[rev-vdW-DF2] SiH2OCH(CH2N(CH3)2)(CH3) adsorbed on Ni(111): net Bader charge on the adsorbate = 0.32 e, work function change on adsorption (one adsorbate per 0.85 nm²) = -1.45 eV, highest harmonic wavenumber of the adsorbate = 3031 cm-1
[PBEsol ΔSCF on r²SCAN+rVV10 geometries] aminated (001)-oriented monoclinic HfO2 with surface densities of 3.8 nm⁻² for bridging NH2 and 3.8 nm⁻² for bridging OH, S atom (bonded to H and C, and to Hf of the surface; accepting an H bond from N) of intact adsorbed EtSH, at a coverage of 0.95/nm² (remark: its lab check passed, but had no case like this; the surface is metastable, as it has a lower form): core-level S 2p3/2 binding energy (from the vacuum level of the adsorbate-free surface, calibrated to one measured line) = 168.54 eV